Calculated properties

- CeScSi in I4/mmm, -1% biaxial strain in the (001) plane: SevenNet-0 (machine-learned potential) softest optical mode frequency at q = 0 (negative if unstable) 62.33 cm-1
- TiPdNiGa in F-43m: LDA softest optical mode frequency at q = 0 (negative if unstable) 89.24 cm-1
- orthorhombic Nb-V-Pd compound NbVPd8 in Cmmm, #65: GGA-PBEsol softest optical mode frequency at q = 0 (negative if unstable) 88.39 cm-1
- orthorhombic Ta-Pt compound Ta5Pt in Cmmm, #65: HSE softest optical mode frequency at q = 0 (negative if unstable) 80.30 cm-1
- tetragonal tin silicide (SnSi5) in I-4m2, #119, at 3 GPa: r²SCAN softest optical mode frequency at q = 0 (negative if unstable) 88.40 cm-1, Tr(κL)/3 at room temperature 50.45 W/(m K), κL perpendicular to c at room temperature 58.58 W/(m K), directionally averaged lattice thermal conductivity at room temperature without isotope scattering 55.25 W/(m K)
- tetragonal strontium titanium niobium oxide (Sr2TiNbO6) in I4/m, #87: MACE-MPA-0 (machine-learned potential) softest optical mode frequency at q = 0 (negative if unstable) -28.34 cm-1
- Bi2OS2 in P4/nmm, -3% biaxial strain in the (110) plane: HSE06+D3 softest optical mode frequency at q = 0 (negative if unstable) 26.71 cm-1
- trigonal gallium aluminum phosphide (GaAl2P3) in P3m1, #156: GGA-PBEsol softest optical mode frequency at q = 0 (negative if unstable) 79.83 cm-1, Tr(κL)/3 at room temperature 44.38 W/(m K), κL perpendicular to c at room temperature 49.91 W/(m K), c-axis component of the lattice thermal conductivity tensor at room temperature 33.30 W/(m K), directionally averaged lattice thermal conductivity at room temperature without isotope scattering 45.38 W/(m K)